Computed values

monoclinic (P21/c) HfO2 with Sn on 6.25% of the cation sites (clamped to the polar phase's (001) plane at -2% biaxial strain, in its own lowest orientation, one quasi-random Hf30Sn2O64 cell) was studied in HSE06 on r²SCAN+rVV10 geometries (remark: not checked against measurements), where its theoretical band gap (counting any defect levels) equals 5.58 eV.
Within HSE06 on r²SCAN+rVV10 geometries, polar orthorhombic (Pca21) ZrO2 with Mg on 3.12% of the cation sites and compensating vacancies on 1.56% of the O sites ((001) film at -2% biaxial strain, one quasi-random Zr31MgO63 cell, uniform polarization reversal through the tetragonal structure) is found to have a theoretical band gap (at the transition state) of 5.40 eV.
Within HSE06 on r²SCAN+rVV10 geometries, the polar Pca2₁ phase of ZrO₂ with 3.12 cat.% Sr and compensating vacancies on 1.56% of O sites ((001) film at +2% biaxial strain, one quasi-random Zr31SrO63 cell, uniform polarization reversal through the tetragonal structure) (remark: the tetragonal structure is no minimum here, so the path may pass by others) is found to have a theoretical band gap (at the transition state) of 5.26 eV.
Within G0W0@PBEsol on r²SCAN+rVV10 geometries, the anatase modification of TiO₂ ((001) film clamped to the lattice of CaRuO3, space group I41/amd) (remark: not checked against measurements) is found to have a theoretical band gap of 3.78 eV.
TiO₂ (rutile) ((100) film clamped to the lattice of WO2, space group C2) was studied in HSE06 on r²SCAN+rVV10 geometries (remark: not checked against measurements; one mode may be slightly unstable), where its theoretical band gap equals 3.70 eV.
defect-pyrochlore RbTaO3 (stress-free, space group Fd-3m) was studied in HSE06 on r²SCAN+rVV10 geometries (remark: not checked against measurements; the defect-pyrochlore cell's phonons weren't tested), where its theoretical band gap equals 4.81 eV.
Within HSE06 on r²SCAN+rVV10 geometries, polar orthorhombic (Pca21) HfO2 with Si on 9.38% of the cation sites (stress-free, one quasi-random Hf29Si3O64 cell) (remark: not checked against measurements; the polar phase is strongly distorted) is found to have a theoretical band gap (counting any defect levels) of 6.17 eV.
P21/c HfO₂ with 6.25% of the cations replaced by Ni, charge-balanced by O vacancies at 3.12% site concentration (stress-free, one quasi-random Hf30Ni2O62 cell) was studied in HSE06 (remark: not checked against measurements), where its theoretical band gap (counting any defect levels) equals 4.47 eV.
Within HSE06 on r²SCAN+rVV10 geometries, In-doped zinc-blende GaN (50% of cations replaced) (stress-free, one quasi-random Ga24In24N48 cell) (remark: this method missed its lab check) is found to have a theoretical band gap (counting any defect levels) of 1.51 eV.
Te-alloyed polar Pca2₁ ZrO₂ with Te on 12.5% of cation sites (stress-free, one quasi-random Zr28Te4O64 cell, lowest unconstrained path found for polarization reversal in 32 formula units) was studied in HSE06 on r²SCAN+rVV10 geometries, where its theoretical band gap (at the transition state) equals 3.99 eV.
Within HSE06 on r²SCAN+rVV10 geometries, tetragonal (P42/nmc) ZrO₂:Ba with Ba at a cation-site fraction of 3.12% and compensating V_O at an O-site fraction of 1.56% (clamped to the polar phase's (111) plane at 0% biaxial strain, in its own lowest orientation, one quasi-random Zr31BaO63 cell) (remark: not checked against measurements) is found to have a theoretical band gap (counting any defect levels) of 5.53 eV.
Within LDA, t-HfO₂ (space group P42/nmc) co-doped with 12.5% Al and 6.25% Ti on cation sites plus 3.12% compensating V_O per O site (stress-free, one quasi-random Hf26Al4Ti2O62 cell) (remark: not checked against measurements; the tetragonal cell is distorted, and is tetragonal only on average) is found to have a theoretical band gap (counting any defect levels) of 3.05 eV.
layered hexagonal (held flat) AlN with Gd on 33.3% of the cation sites (clamped to the wurtzite phase's (0001) plane at 0% biaxial strain, one quasi-random Al32Gd16N48 cell) was studied in r²SCAN+rVV10 (remark: the same calculation in HSE06 missed its lab check; 4f levels left out), where its theoretical band gap (counting any defect levels) equals 1.86 eV.
Within HSE06 on r²SCAN+rVV10 geometries, the polar Pca2₁ phase of HfO₂ with 6.25 cat.% Bi and compensating vacancies on 1.56% of O sites (stress-free, one quasi-random Hf30Bi2O63 cell, uniform polarization reversal with oxygen crossing the cation planes, through Pbcm) is found to have a theoretical band gap (at the transition state) of 3.87 eV.
Zn and V co-doped wurtzite AlN (16.7% and 8.33% of cation sites, respectively) (stress-free, one quasi-random Al36Zn8V4N48 cell) was studied in HSE06 (remark: this method missed its lab check), where its theoretical band gap (counting any defect levels) equals 1.72 eV.
Within HSE06 on r²SCAN+rVV10 geometries, TiO₂ in the rutile structure with La on 1 of the Ti sites and Cl on 1 of the O sites in 8 formula units (lowest arrangement found, stress-free, space group Imm2) (remark: not checked against measurements) is found to have a theoretical band gap of 4.02 eV.
Within HSE06 on r²SCAN+rVV10 geometries, wurtzite AlN with Li on 4.17% of the cation sites and Ti on 8.33% of the cation sites (stress-free, one quasi-random Al42Ti4Li2N48 cell, uniform polarization reversal through the layered hexagonal structure) is found to have a theoretical band gap (at the transition state) of 2.68 eV.
Within r²SCAN, the polar Pca2₁ phase of Hf₀.₅Zr₀.₅O₂ with 3.12 cat.% Be and compensating vacancies on 1.56% of O sites ((001) film at -2% biaxial strain, one quasi-random Zr16Hf15BeO63 cell) (remark: not checked against measurements) is found to have a theoretical band gap (counting any defect levels) of 4.36 eV.
Within PBEsol, the planar-constrained layered hexagonal phase of Al₀.₇₅Sc₀.₂₅N with 4.17% of the cations replaced by Zn and 4.17% of the anions by O (stress-free, one quasi-random Al34Sc12Zn2N46O2 cell) (remark: the same calculation in HSE06 missed its lab check) is found to have a theoretical band gap (counting any defect levels) of 1.81 eV.
wurtzite GaN with Sc on 16.7% of the cation sites, with the dopants filling whole columns along c (stress-free, Ga40Sc8N48 cell, uniform polarization reversal through the layered hexagonal structure) was studied in HSE06 on r²SCAN+rVV10 geometries, where its theoretical band gap (at the transition state) equals 2.78 eV.
wurtzite GaN with Be on 4.17% of the cation sites and Ti on 4.17% of the cation sites (stress-free, one quasi-random Ga44Be2Ti2N48 cell) was studied in LDA (remark: the same calculation in HSE06 missed its lab check), where its theoretical band gap (counting any defect levels) equals 2.29 eV.
t-phase HfO₂ (space group P42/nmc) with 6.25 cation% Al and 6.25 cation% Nb (stress-free, one quasi-random Hf28Al2Nb2O64 cell) was studied in LDA (remark: not checked against measurements; the tetragonal cell is distorted, and is tetragonal only on average), where its theoretical band gap (counting any defect levels) equals 3.09 eV.
Sc-doped wurtzite GaN with Sc on 33.3% of cation sites, filling adjacent (0001) planes one after another (stress-free, Ga32Sc16N48 cell) was studied in HSE06 (remark: this method missed its lab check), where its theoretical band gap (counting any defect levels) equals 3.58 eV.
Within r²SCAN, monoclinic (P21/c) ZrO2 with uncompensated vacancies on 3.12% of the O sites (stress-free, Zr32O62 cell) (remark: not checked against measurements) is found to have a theoretical band gap (counting any defect levels) of 0.98 eV.
an anti-aligned MgCl₂-on-H-MoTe₂ bilayer in the AbA BaC registry (sites lettered from the bottom, anions in capitals, strained to a common lattice) was studied in HSE06 on r²SCAN+rVV10 geometries (remark: not checked against measurements), where its theoretical band gap equals 1.45 eV.
Within HSE06 on r²SCAN+rVV10 geometries, t-Hf₀.₅Zr₀.₅O₂ (space group P42/nmc) co-doped with 12.5% Al and 6.25% Ti on cation sites plus 3.12% compensating V_O per O site (stress-free, one quasi-random Hf13Zr13Al4Ti2O62 cell) (remark: not checked against measurements) is found to have a theoretical band gap (counting any defect levels) of 4.75 eV.
Within HSE06 on r²SCAN+rVV10 geometries, the polar Pca2₁ phase of Hf₀.₅Zr₀.₅O₂ with 6.25 cat.% La and compensating vacancies on 1.56% of O sites ((001) film at +1% biaxial strain, one quasi-random Hf15Zr15La2O63 cell, uniform polarization reversal through the tetragonal structure) (remark: the tetragonal structure is no minimum here, so the path may pass by others) is found to have a theoretical band gap (at the transition state) of 5.01 eV.
rhombohedral-stacked bilayer BN (Ab Bc from bottom to top) (under a vertical pressure of 2 GPa, sites lettered from the bottom, anions in capitals) was studied in r²SCAN+rVV10 (remark: not checked against measurements), where its theoretical band gap equals 5.05 eV.
w-GaN ((0001) film at -2% biaxial strain) was studied in HSE06 on r²SCAN+rVV10 geometries (remark: this method missed its lab check), where its theoretical band gap equals 3.35 eV.
layered h-GaN (constrained flat) with 12.5 cat.% Ca and charge-compensating nitrogen vacancies (4.17% of N sites) (stress-free, one quasi-random Ga42Ca6N46 cell) was studied in r²SCAN (remark: the same calculation in HSE06 missed its lab check), where its theoretical band gap (counting any defect levels) equals 0.50 eV.
bilayer 3R-WSe₂ with stacking sequence AbA-BcB from bottom to top (under a vertical pressure of 2 GPa, sites lettered from the bottom, anions in capitals) was studied in rev-vdW-DF2 with spin-orbit coupling (remark: not checked against measurements), where its theoretical band gap equals 1.05 eV.
Within LDA, tetragonal (P42/nmc) ZrO₂:Er with Er at a cation-site fraction of 6.25% and compensating V_O at an O-site fraction of 1.56% (clamped to the polar phase's (001) plane at 0% biaxial strain, in its own lowest orientation, one quasi-random Zr30Er2O63 cell) (remark: not checked against measurements; 4f levels left out) is found to have a theoretical band gap (counting any defect levels) of 4.00 eV.